Computed values

According to DFT-PBEsol, the indium gallium aluminum nitride In2GaAl3N6 (Cm, no. 8) has a minimum first-shell coordination distance d_min of Ga of 1.937 Å and a longest Ga bond length in the first coordination shell of 2.019 Å.
According to PW91, ScTiN2 (Pmmn) has a DOS near E_F (about ±0.2 eV) of 0.303 states/eV per atom.
At the DFT-PBEsol level, ordered Si0.5Ge0.25Sn0.25 (P3m1, no. 156) (under uniaxial strain of -0.75% in the [1-100] direction) shows a softest optical mode frequency at q = 0 (negative if unstable) of 57.12 cm-1.
According to PET-OMat-S (machine-learned potential), the gallium aluminum nitride Ga2AlN3 (Imm2, no. 44) (+2% [010] uniaxial strain, lateral dimensions fixed) has an E(ε) − E(0) of 4.988 meV/atom and a tension-positive uniaxial stress of 6.836 GPa.
According to vdW-DF-cx, a sheet of Ga2SeS (+1% biaxial strain in its plane) (remark: doubtful) has an electron affinity (EA) of 4.18 eV.
According to DFT-PBEsol, AuCo3In4 intermetallic (P3m1, no. 156) has a cell volume per atom of 17.6 A^3/atom.
According to DFT (LDA), the barium titanium tin oxide Ba2TiSnO6 (Fm-3m, no. 225) has a unit cell dimension a of 8.049 Å, a D_calc of 6.842 g/cm^3 and an average nearest-neighbor distance of 2.148 Å.
At the PET-MAD-S 1.6 (machine-learned potential) level, willemite-II Si3N4 (sheared by +3.38% between the [001] and [110] axes) shows an E(ε) − E(0) of 7.427 meV/atom and a tangential stress of 7.409 GPa.